First-principles data

Q: What does PBEsol on HSE06 geometries give for the Al_Hf–H_i complex in hafnia (Pca21, no. 29) (charge +1, spin 1/2, about C1 symmetry, nucleus: O with 3 Hf at 2.08 to 2.20 Å and 1 O at 2.29 Å, 2.29 Å from the atom with the most spin) (remark: a lower, rearranged state exists; the electron may be partly the host's own)?
A: The ¹⁷O Fermi contact term is -33.5 MHz, the axial component of the ¹⁷O hyperfine tensor, (A∥ − A_iso)/2 is -51.1 MHz, the oxygen-17 quadrupole coupling constant (QCC) is -4.10 MHz and the net spin within the atom's Voronoi cell is 0.327 electrons.

Task: estimate the DD-PBE0 on HSE06 geometries result for the La_Al–Si_Al complex in alpha-aluminum oxide (R-3c, no. 167) (charge 0, spin 1/2, about C1 symmetry, nucleus: O with 1 Si at 1.69 Å and 3 Al at 1.89 to 2.10 Å, 1.69 Å from the atom with the most spin) (remark: this charge is never the stable one).
Answer: ¹⁷O Fermi contact term -49.9 MHz, axial component of the ¹⁷O hyperfine tensor, (A∥ − A_iso)/2 -5.34 MHz and net spin within the atom's Voronoi cell 0.032 electrons

Q: What does DFT-HSE06 give for the Mg_Hf–W_Hf complex in ordered Hf0.5Zr0.5O2 (Pc, no. 7) (polar orthorhombic phase, Hf and Zr in alternate (001) planes, charge -1, spin 1/2, about C1 symmetry, nucleus: O with 1 W at 1.95 Å, 1 Zr at 2.21 Å and 1 Hf at 2.24 Å, 1.95 Å from the atom with the most spin)?
A: The ¹⁷O Fermi contact term is 0.02 MHz, the axial component of the ¹⁷O hyperfine tensor, (A∥ − A_iso)/2 is -8.98 MHz, the oxygen-17 quadrupole coupling constant (QCC) is 3.85 MHz, the quadrupole asymmetry parameter is 0.26, the net spin within the atom's Voronoi cell is 0.059 electrons and the atomic p spin population ρp (PAW sphere) is 0.025 electrons.

Q: What does PBEsol on HSE06 geometries give for W_Zr in monoclinic zirconium dioxide (P21/c, no. 14) (charge 0, spin 1, about C1 symmetry, nucleus: O with 2 Zr at 2.05 to 2.13 Å and 1 W at 2.06 Å, 2.06 Å from the atom with the most spin)?
A: The ¹⁷O Fermi contact term is 3.16 MHz, the axial component of the ¹⁷O hyperfine tensor, (A∥ − A_iso)/2 is -2.40 MHz, the oxygen-17 quadrupole coupling constant (QCC) is -2.66 MHz and the net spin within the atom's Voronoi cell is 0.087 electrons.

Task: estimate the DFT-HSE06 result for Sb on Ga's site in beta-Ga2O3 (C2/m) (charge +1, spin 1/2, on the Ga site with 6 O at a mean 2.00 Å, about Cs symmetry, nucleus: O with 2 Ga at 1.85 Å and 1 Sb at 2.07 Å, 2.07 Å from the atom with the most spin) (remark: this charge is never the stable one).
Answer: ¹⁷O Fermi contact term -159 MHz, axial component of the ¹⁷O hyperfine tensor, (A∥ − A_iso)/2 -14.1 MHz, oxygen-17 quadrupole coupling constant (QCC) 6.84 MHz, quadrupole asymmetry parameter 0.19, net spin within the atom's Voronoi cell 0.098 electrons and atomic s spin population ρs (PAW sphere) 0.017 electrons

Task: estimate the PBEsol on HSE06 geometries result for Ir_Si in low quartz (silica) (charge -2, spin 1/2, about C1 symmetry, nucleus: O with 1 Si at 1.58 Å and 1 Ir at 2.05 Å, part of the defect, 2.05 Å from the atom with the most spin).
Answer: ¹⁷O Fermi contact term 0.72 MHz, axial component of the ¹⁷O hyperfine tensor, (A∥ − A_iso)/2 0.25 MHz and net spin within the atom's Voronoi cell -0.004 electrons